{"compound": "IrRuSe4", "space_group": "P21/c", "method": "LDA", "remark": "doubtful: it includes the strain energy of another functional's geometry", "excess enthalpy over a mechanical mixture of Pa-3 RuSe2 and Pa-3 IrSe2 [meV/atom]": -4.604}